Simulation summary

Task: estimate the r2SCAN result for CoPt2Al4 in P2/m.
Answer: heat of formation -0.84 eV per atom

Task: estimate the optB86b-vdW result for Cd4Sn3GeAs8 in C2 (remark: doubtful: it includes the strain energy of another functional's geometry).
Answer: heat of formation -0.07 eV per atom

Q: What does LDA give for TaGeSb in P4/nmm (remark: doubtful: it includes the strain energy of another functional's geometry)?
A: The heat of formation is -0.26 eV per atom.

Q: What does PBEsol give for Au2Sn3 in R-3c?
A: The heat of formation is -0.14 eV per atom.

Task: estimate the PBEsol result for Rb2ScAlF4Cl4 in I4/mmm.
Answer: heat of formation -2.77 eV per atom

Q: What does HSE06+D3(BJ) give for a sheet of AgP2F12 in P-1 (1 layer) (remark: doubtful: it includes the strain energy of another functional's geometry)?
A: The heat of formation is -2.31 eV per atom.

Q: What does PBEsol give for Ba2LaRhO6 in Fm-3m?
A: The heat of formation is -2.32 eV per atom.

Task: estimate the r2SCAN result for Au3SnSb2 in I4/mmm.
Answer: heat of formation -0.06 eV per atom

Q: What does rSCAN give for CsRbMgMnF6 in Pmmm (remark: doubtful: it includes the strain energy of another functional's geometry)?
A: The heat of formation is -3.27 eV per atom.

Q: What does r2SCAN give for Mo2Ge3 in C2/m?
A: The heat of formation is 0.12 eV per atom.

Task: estimate the PBEsol result for Mg8Rh3Au in C2/m.
Answer: heat of formation -0.38 eV per atom

Q: What does PET-OMat-S (machine-learned potential) give for Co8Fe4Si3Ge in P4/mmm (remark: doubtful: it relaxed to a cell whose proportions differ from the given one's by over 8%)?
A: The heat of formation is -0.27 eV per atom.

Q: What does r2SCAN give for Sr6Se2Te3S in Cm?
A: The heat of formation is -2.20 eV per atom.

Task: estimate the PBEsol result for Sr2PdAuZn2 in Pmc2_1.
Answer: heat of formation -0.54 eV per atom

Task: estimate the HSE06 result for ScZnIn in P6_3mc (remark: doubtful: it includes the strain energy of another functional's geometry).
Answer: heat of formation -0.46 eV per atom

Q: What does MS1 give for ZrTiSn2Se8 in P2 (remark: doubtful: it includes the strain energy of another functional's geometry)?
A: The heat of formation is -0.76 eV per atom.

Q: What does PBEsol give for Sc2ZnN in Cmcm?
A: The heat of formation is -1.21 eV per atom.

Task: estimate the SevenNet-l3i5 (machine-learned potential) result for ScAg3AsPO8 in Cm.
Answer: heat of formation -1.57 eV per atom

Q: What does MACE-MPA-0 (machine-learned potential) give for Ta2MoMnRu2 in I4mm?
A: The heat of formation is -0.16 eV per atom.

Task: estimate the r2SCAN result for Mn5Co2 in C2/c.
Answer: heat of formation 0.40 eV per atom

Q: What does r2SCAN give for K2Au2ZrTe4 in C222?
A: The heat of formation is -0.87 eV per atom.

Task: estimate the PBEsol result for Sr2In2Al in C2/m.
Answer: heat of formation -0.41 eV per atom

Q: What does PET-OMat-S (machine-learned potential) give for Ta3C2 in R-3c?
A: The heat of formation is -0.61 eV per atom.

Task: estimate the HSE06 result for Au6In3Sb2 in P21/c (remark: doubtful: it includes the strain energy of another functional's geometry).
Answer: heat of formation -0.07 eV per atom

Task: estimate the r2SCAN result for Ag2ZrCl6 in R-3 (remark: doubtful: it includes the strain energy of another functional's geometry).
Answer: heat of formation -1.44 eV per atom

Q: What does HSE06 give for BaAuGe in P-6m2 (remark: doubtful: it includes the strain energy of another functional's geometry)?
A: The heat of formation is -0.64 eV per atom.

Task: estimate the HSE06 result for Cs2TlH3F6 in C2/m (remark: doubtful: it includes the strain energy of another functional's geometry).
Answer: heat of formation -2.16 eV per atom

Task: estimate the PET-MAD-S 1.6 (machine-learned potential) result for Pd2Au8Al in C2/m.
Answer: heat of formation -0.13 eV per atom

Task: estimate the PET-OMAD-S (machine-learned potential) result for Ti3Ru4Al in I4/mmm.
Answer: heat of formation -0.78 eV per atom

Q: What does LAK give for Ba6S5 in C2/m (remark: doubtful: it includes the strain energy of another functional's geometry)?
A: The heat of formation is -2.20 eV per atom.

Q: What does optB88-vdW give for Nb3SiN in Cmcm (remark: doubtful: it includes the strain energy of another functional's geometry)?
A: The heat of formation is -0.85 eV per atom.

Task: estimate the r2SCAN+SOC result for Ba5RhAu2 in Pbam (remark: doubtful: it includes the strain energy of another functional's geometry).
Answer: heat of formation -0.51 eV per atom